Computed values

## polar dissociation of an isolated SnFCl2 molecule to SnFCl⁺ and Cl⁻ by electron impact
PBE0-D3(BJ)//ωB97X-D3(BJ) results
remark: not checked against measurements
thermodynamic threshold energy at 0 K: 8.60 eV